Fe2C (P-31m) was studied in r2SCAN meta-GGA, where its average interband ε₂ between 800 and 2500 nm equals 37.

Sn6Nb6Y (No. 71) was studied in r2SCAN meta-GGA, where its average interband ε₂ between 800 and 2500 nm equals 42.